Computed values

compound & symmetry & functional & min. optical phonon freq. at Γ (imag. as negative) [cm⁻¹] \\
\hline
Li₂Ag₄O₃ & P3̄m1 & SevenNet-0 (machine-learned potential) & 37.43 \\